DFT results

Task: estimate the DFT-HSE06 result for F_N in Nb8N (P42/mnm) (1 in 4).
Answer: density of states within about 0.4 eV of the Fermi level 0.657 states/eV per atom

Q: What does DFT-PBEsol give for In3GaAl4Sb8 (Pm)?
A: The formation energy is -0.1 eV/atom.

Q: What does PBEsol+SOC give for Li4NpO5 (I4/m)?
A: The calculated band gap is 0.6 eV.

Q: What does DFT-PBEsol give for P_Se (site 2 of 5) in a sheet of W2Mo3Se10 (1 in 20) (remark: doubtful: the result may have an error that comes from the set-up or the analysis)?
A: The largest spin moment on one atom is 0.192 μB.

Q: What does optB88-vdW give for Pb_Ru in B2 RuAl (1 in 16) (remark: doubtful: it includes the strain energy of another functional's geometry)?
A: The substitution energy is 2.4 eV.

Task: estimate the DFT-HSE06 result for the La5As4Bi (110) surface (I4/mmm) (12.4 Å film).
Answer: work function 3.9 eV

Q: What does r²SCAN+rVV10 give for a sheet of MnS2 (P63mc) (2 layers)?
A: The magnetic moment is 1.0 μB/atom.

Q: What does DFT-HSE06 give for the chalcopyrite ZnSiSb2 (110) surface (8.5 Å film)?
A: The ionization potential is 5.0 eV.

Task: estimate the DFT-HSE06 result for a thin film exposing the (11-20) face of YPd2Sb (about 11 Å thick (on the ordered crystal's own axes), with Ag for the outermost Pd) (remark: doubtful: this k-mesh is coarse for a metal).
Answer: work function 4.2 eV

Task: estimate the r²SCAN+D3(BJ) result for a sheet of Mg2Ga2S2Se3 (P-3m1) (1 layer).
Answer: formation energy -1.2 eV/atom

Q: What does DFT-PBEsol give for RuIr5Ga4 (P4/mmm)?
A: The bulk modulus is 262 GPa.

Q: What does SevenNet-l3i5 (machine-learned potential) give for HfCoGe (P-62m)?
A: The volume is 15 Å³/atom.

Q: What does MACE-MPA-0 (machine-learned potential) give for Sr2CuO2ClBr (I4mm)?
A: The formation energy is -2.1 eV/atom.

Q: What does DFT-HSE06 give for Co3Zn (P-6m2)?
A: The elastic constant C44 is 30.76 GPa and the largest spin moment on one atom is 2.191 μB.

Task: estimate the DFT-r2SCAN result for the (100) surface of YPd2Ge2 (I4/mmm) (4.2 Å film).
Answer: work function 4.5 eV

Q: What does PET-OMat-S (machine-learned potential) give for Gd2Te3 (Pnma)?
A: The volume is 32 Å³/atom.

Q: What does DFT-PBEsol give for the (10-10) surface of LiF2H (R-3m) (5.2 Å film)?
A: The ionization potential is 8.3 eV.

Task: estimate the DFT-PBEsol result for the VOF (001) surface (P41212) (4.6 Å film).
Answer: surface energy 1.5 J/m2

Task: estimate the PET-MAD-S 1.6 (machine-learned potential) result for a neutral Ge interstitial in NbGeAs (P4/nmm) (24-atom cell, from the pure elements).
Answer: formation energy 4.6 eV

Q: What does BLYP give for the OsRuP4 (110) surface (P2/m) (12.6 Å film)?
A: The work function is 4.6 eV.

Q: What does MACE-MPA-0 (machine-learned potential) give for Zr2VCN2 (Imm2) (remark: without LO-TO splitting)?
A: The highest zone-center phonon is 550 cm-1.

Task: estimate the HISS result for neutral Vac_O in La3GaO (C2/m) (30-atom cell).
Answer: density of states within about 0.4 eV of the Fermi level 0.697 states/eV per atom

Task: estimate the DFT-PBEsol result for Ge_Bi in Ca5Bi3 (P63/mcm) (1 in 12).
Answer: density of states within about 0.4 eV of the Fermi level 0.317 states/eV per atom

Task: estimate the r²SCAN+rVV10 result for the La3NiSi3 (010) surface (Imm2) (10.8 Å film).
Answer: work function 3.7 eV